We ran PET-OMat-S (machine-learned potential) on ordered CuTe₀.₅Se₁.₅ (Cc, monoclinic) and found that its lowest zone-center optical phonon frequency (negative if imaginary) is 35.11 1/cm.
We ran PET-OMAD-S+D3(BJ) (machine-learned potential) on CdSn2I6 (C2/m) and found that its lowest zone-center optical phonon frequency (negative if imaginary) is 15.29 1/cm.
We ran MACE-MPA-0 (machine-learned potential) on As₂Co₂Zr (P4/nmm, tetragonal) and found that its lowest zone-center optical phonon frequency (negative if imaginary) is 67.18 1/cm.
When InSc₂Se (R-3m, rhombohedral) is calculated with SevenNet-0 (machine-learned potential) (remark: doubtful: it relaxed to a cell whose proportions differ from the given one's by over 8%), the lowest zone-center optical phonon frequency (negative if imaginary) is 85.07 1/cm.
When Ti6Ni2N (C2/m) is calculated with PET-OMat-S (machine-learned potential), the lowest zone-center optical phonon frequency (negative if imaginary) is 101.2 1/cm.
When Ni₈Ru (I4/mmm, tetragonal) is calculated with PBEsol, the lowest zone-center optical phonon frequency (negative if imaginary) is 173.0 1/cm.
When F₆PdTl₂ (P-3m1, trigonal) is calculated with SevenNet-l3i5 (machine-learned potential), the lowest zone-center optical phonon frequency (negative if imaginary) is 29.34 1/cm.
We ran SevenNet-0 (machine-learned potential) on Co2NiCu3 (P3m1) and found that its lowest zone-center optical phonon frequency (negative if imaginary) is 43.28 1/cm.